Calculated properties

According to G0W0 from r2SCAN + r2SCAN relaxation energies, Zr at the La position in rhombohedral LaAlO3 [R-3c] (remark: less sure for a partly filled d or f shell; r2SCAN misplaces the host's 4f levels; the host's gap may be too narrow; not converged with the cell's size; not checked against measurements) has a (+/0) defect level above the top of the valence band of 4.75 eV.
At the DD-r2SCAN level, Sn on Hf's site next to interstitial H in monoclinic HfO2 [P21/c] (net spin 1 μB at charge 0 and 0 μB at charge -1, in a metastable form at charge 0) (remark: one charge is never the lowest (negative U); it has rearranged away from the named sites) shows a (0/-) defect level above the top of the valence band of 3.15 eV and a (0/-) defect level below the bottom of the conduction band of 3.43 eV.
At the r2SCAN with HSE06 band edges level, Rh at the Sc position in cubic Sc2O3 (Wyckoff 8a site, 6-fold coordinated by O, mean neighbour distance 2.12 Å) (remark: less sure for a partly filled d or f shell; the host's gap may be too narrow) shows a (-/2-) defect level above the top of the valence band of 4.36 eV and a (-/2-) defect level below the bottom of the conduction band of 1.34 eV.
At the DFT-r2SCAN level, the complex formed by S at the O position and Zn at the Ga position in monoclinic Ga2O3 (lowest-energy configuration for each charge state) (remark: its two charges lie on unlike sites or axes; not checked against measurements) shows a (3+/+) defect level above the top of the valence band of 0.78 eV, a dε(+3/+1)/dP, referenced to the VBM of -20 meV/GPa and a d[E_C − ε(+3/+1)]/dP of 66 meV/GPa.
According to DD-r2SCAN, the complex formed by N at the C position and P at the C position in 4H-SiC (lowest-energy configuration for each charge state) (remark: its two charges lie on unlike sites or axes; not checked against measurements) has a (+/0) defect level above the top of the valence band of 2.85 eV, a dε(+1/0)/dP, referenced to the VBM of 7 meV/GPa and a d[E_C − ε(+1/0)]/dP of -4 meV/GPa.